Computed values

According to r2SCAN+rVV10, a free-standing (001) slab of tetragonal (P42/nmc) HfO2 with 3 cation layers (indexing cell: 3.6 × 3.6 × 5.2 Å, adsorbates: none, symmetry: constrained) (remark: not checked against measurements; keeps its phase only while its symmetry is held) has a surface energy (mean of both faces) of 1.7 J m⁻², a total energy relative to the bulk m-phase (P21/c) of 1036.0 meV per cation, a ΔE above the lowest-energy configuration found for the same film of 14 meV per cation and a vacuum-level difference ΔE_vac between the two sides (absolute value) of 0.00 eV.

According to one-shot HSE06 on r2SCAN+rVV10 orbitals and geometries, a free-standing (001) slab of tetragonal (P42/nmc) ZrO2 with 8 cation layers (planes indexed using lattice constants 3.6, 3.6, 5.2 Å, after adsorption of 2 H2O on each face of the 26 Å² cell) (remark: the same calculation in r2SCAN+rVV10 missed its lab check; it may have no barrier to the lower form; only metastable) has a surface energy (mean of both faces, relative to the crystal and free H2O at 0 K) of 0.3 J m⁻² and an E_ads per H2O on the clean slab (negative if exothermic) of -0.794 eV.

According to r2SCAN on r2SCAN+rVV10 geometries, a freestanding Hf0.5Zr0.5O2 membrane with (100) faces and 6 cation layers, derived from the monoclinic P21/c polymorph (alternating Hf and Zr planes, 2×1 supercell, clean surfaces) (remark: not checked against measurements) has a surface energy (mean of both faces) of 1.8 J m⁻², a total energy relative to the bulk m-phase (P21/c) of 524.0 meV per cation and a vacuum-level difference ΔE_vac between the two sides (absolute value) of 0.00 eV.